Calculated properties

Task: estimate the DFT (r2SCAN) result for Cu$_{3}$CoY$_{4}$(10$\bar{1}$) surface (Pm).
Answer: specific surface energy 1.18 J/m2

Q: What does r2SCAN+rVV10 give for GaZnAgTe$_{3}$(100) surface (C222$_{1}$)?
A: The specific surface energy is 0.46 J/m2.

Q: What does DFT (r2SCAN) give for CrLi$_{2}$O$_{4}$(010) surface (Pmn2$_{1}$) (spin-paired calculation)?
A: The specific surface energy is 0.37 J/m2.

Task: estimate the DFT (r2SCAN) result for Fe$_{7}$Sc$_{3}$B$_{2}$(10$\bar{1}$1) surface (R$\bar{3}$m).
Answer: specific surface energy 2.28 J/m2

Q: What does DFT (r2SCAN) give for Al$_{4}$PdTi$_{3}$(110) surface (P4/mmm)?
A: The specific surface energy is 1.76 J/m2.

Q: What does DFT (r2SCAN) give for SnLuSbO$_{6}$(0001) surface (P312)?
A: The specific surface energy is 1.40 J/m2.

Task: estimate the r2SCAN+rVV10 result for Sr$_{5}$Si$_{7}$(21$\bar{3}$1) surface (P$\bar{6}$2m).
Answer: specific surface energy 0.83 J/m2

Q: What does r2SCAN+rVV10 give for Al$_{3}$SmBr$_{12}$(11$\bar{2}$0) surface (P3$_{1}$21) (remark: may be polar)?
A: The specific surface energy is 0.28 J/m2.

Task: estimate the DFT (r2SCAN) result for Bi$_{2}$Ca(130) surface (Cmcm).
Answer: specific surface energy 0.41 J/m2

Q: What does r2SCAN+rVV10 give for AlI$_{2}$Cl$_{5}$(001) surface (Pmn2$_{1}$)?
A: The specific surface energy is 0.06 J/m2.

Q: What does DFT (r2SCAN) give for Bi$_{4}$Ti$_{4}$Hf(210) surface (I4/m)?
A: The specific surface energy is 0.57 J/m2.

Task: estimate the DFT (r2SCAN) result for the (100) surface of V6AlGe (P4/mmm).
Answer: specific surface energy 2.20 J/m2

Task: estimate the r2SCAN+rVV10 result for Cu$_{2}$La$_{4}$O(112) surface (I4/mmm).
Answer: specific surface energy 1.03 J/m2

Task: estimate the r2SCAN+U result for V$_{2}$GdK$_{2}$RbO$_{8}$(01$\bar{1}$2) surface (P$\bar{3}$m1).
Answer: specific surface energy 0.52 J/m2

Q: What does DFT (r2SCAN) give for orthorhombic BeSiN$_{2}$(210) surface (Pna2$_{1}$) (remark: may be polar)?
A: The specific surface energy is 2.79 J/m2.

Q: What does DFT (r2SCAN) give for Sc$_{3}$SiS$_{2}$(103) surface (Immm)?
A: The specific surface energy is 0.74 J/m2.